DFT results

crystal	symmetry	method	plasma frequency [eV]	rms Fermi velocity [×10⁵ m/s]	resistivity times mean free path [×10⁻¹⁶ Ω m²]	lowest plasma frequency [eV]	highest plasma frequency [eV]	resistivity times mean free path along best axis [×10⁻¹⁶ Ω m²]
tetragonal Hf3NbRu2 intermetallic	P4/mmm, No. 123	r²SCAN	4.79	4.96	11.3	3.78	5.23	9.37
monoclinic chromium manganese phosphide (CrMnP2)	P21/m, No. 11	r²SCAN	2.39	2.74	25.4	1.92	2.65	20.9
monoclinic magnesium copper silver arsenide (Mg2CuAgAs2)	Pm, No. 6	r²SCAN	0.62	3.08	425	0.48	0.74	329
Sr3Au9Ga2	Immm	r²SCAN	4.28	6.84	19.6	3.79	5.09	14.4